Calculated properties

## Na₂IBr (P4/mmm)
LDA results
arithmetic mean of the Voigt and Reuss shear moduli: 12.25 GPa
Young's modulus (Voigt–Reuss–Hill average): 31.25 GPa
largest normal-mode wavenumber at the simulation cell's Brillouin-zone center: 188.2 cm⁻¹
mixing enthalpy with respect to Fm3̄m NaI and Fm3̄m NaBr: 24.00 meV per atom
Hill-averaged Poisson ratio: 0.275
longitudinal wave velocity of the polycrystalline aggregate: 3.226 km s⁻¹

## Sc₃AlN₄ (I4/mmm), +1% biaxial strain parallel to (001)
PBEsol results
arithmetic mean of the Voigt and Reuss shear moduli: 158.9 GPa
Young's modulus (Voigt–Reuss–Hill average): 379.2 GPa
C11: 361.9 GPa
C12: 101.8 GPa
C13: 123.7 GPa

## YGaN2 (P3m1)
PBEsol results
arithmetic mean of the Voigt and Reuss shear moduli: 37.31 GPa
Young's modulus (Voigt–Reuss–Hill average): 102.1 GPa
C11: 186.7 GPa
C12: 90.46 GPa
C13: 105.8 GPa

## rocksalt SnSe
PET-OMAD-S (machine-learned potential) results
arithmetic mean of the Voigt and Reuss shear moduli: 22.42 GPa
Young's modulus (Voigt–Reuss–Hill average): 59.40 GPa
C11: 136.4 GPa
C12: 16.62 GPa
C44: 9.94 GPa
Hill-averaged Poisson ratio: 0.325
experiment: SnSe (Pnma): Poisson's ratio = 0.37 (ultrasonic pulse echo); SnSe (α, Pnma): shear modulus = 16 GPa, Young's modulus = 39 GPa